We ran optB88-vdW on W3Au [Pm-3n] and found that its near-Fermi-level density of states (DOS, window half-width ≈ 0.4 eV) is 0.704 states/eV per atom. We ran DFT-PBEsol on the Au_{Ir} defect in Fe3Ir [R-3m] (1 out of 8) and found that its near-Fermi-level density of states (DOS, window half-width ≈ 0.4 eV) is 0.863 states/eV per atom, its degree of spin polarisation around EF is -5.71 %, its net spin magnetisation per cell is 67.31 μ_B and its maximum atom-resolved spin moment is 2.671 μ_B. When Na2TaNbSe3Te [Cm] is calculated with DFT (r2SCAN) (remark: doubtful: it includes the strain energy of another functional's geometry), the formation energy per atom is -1.0 eV atom⁻¹. We ran DFT (r2SCAN) on the (101) La3Zn2 surface [I4/mmm] (d_slab = 11.0 Å) and found that its workfunction is 3.2 eV. We ran hybrid DFT (HSE06) on the Zr_{Al} defect in high-temperature hexagonal Al2BaO4 (1 out of 12) and found that its computed width of the largest electronic gap close to EF is 4.018 eV, its computed electronic gap between occupied and empty levels is 1.089 eV, its net spin magnetisation per cell is 1 μ_B and its maximum atom-resolved spin moment is 0.058 μ_B. As measured, undoped Al2BaO4 (P63) has a band gap of 5.8 eV (approximate). When Ac4Cu4O4SeS3 [I4mm] is calculated with DFT (r2SCAN), the atomic volume is 18 Å³ per atom. We ran DFT (r2SCAN) on AuCuGa2La [P4/nmm] and found that its atomic volume is 19 Å³ per atom. We ran rVV10 on CeNi2As2 [P4/nmm] and found that its near-Fermi-level density of states (DOS, window half-width ≈ 0.4 eV) is 2.395 states/eV per atom. We ran hybrid DFT (HSE06) on the (100) GeO4Ti surface [C2/m] (d_slab = 14.0 Å) and found that its mean nearest-neighbor separation is 1.875 Å, its height difference between the highest and lowest nuclei in the film is 12.50 Å and its shortest nearest-neighbor distance is 1.821 Å. When MoNi8 [I4/mmm] is calculated with EAM (force field), the bulk modulus K is 170 GPa. We ran hybrid DFT (HSE06) on the P_{O} defect (site 1 of 3) in Ba2Hf3O8 [C2/m] (1 out of 16) and found that its computed width of the largest electronic gap close to EF is 2.275 eV, its computed electronic gap between occupied and empty levels is 1.093 eV, its net spin magnetisation per cell is 1 μ_B and its maximum atom-resolved spin moment is 0.342 μ_B. When the (100) PSe3Sn4 surface [I4/mmm] (d_slab = 14.5 Å) is calculated with hybrid DFT (HSE06) (remark: doubtful: it includes the strain energy of another functional's geometry), the E_surf is 0.2 J/m2.